{"compound": "wurtzite AlN", "space_group": "P63mc", "system": "B on Al's site next to a vacancy of Al, charge 0, spin 3/2, about C1 symmetry, nucleus: N with 1 B at 1.59 Å and 2 Al at 1.93 to 1.94 Å, with the most spin", "method": "HSE06", "principal ¹⁴N hyperfine value (smallest in size) [MHz]": -2.31, "principal ¹⁴N hyperfine value (middle in size) [MHz]": -2.49, "principal ¹⁴N hyperfine value (largest in size) [MHz]": 34.5, "core-polarization part of the isotropic ¹⁴N hyperfine coupling [MHz]": -12.4}
{"compound": "wurtzite GaN", "space_group": "P6_3mc", "system": "F interstitial (F_i), charge 0, spin 1/2, about Cs symmetry, nucleus: N with 3 Ga at 1.88 to 1.95 Å and 1 F at 2.14 Å, with the most spin", "method": "HSE06", "remark": "this charge is never the stable one", "principal ¹⁴N hyperfine value (smallest in size) [MHz]": -6.75, "principal ¹⁴N hyperfine value (middle in size) [MHz]": -6.92, "principal ¹⁴N hyperfine value (largest in size) [MHz]": 110, "core-polarization part of the isotropic ¹⁴N hyperfine coupling [MHz]": -39.9}